Computed values

Compound & Space group & Functional & Formation enthalpy [eV/atom] \\
\hline
Mg2SnGeO6 & R3 & GGA-PBE & -2.07 \\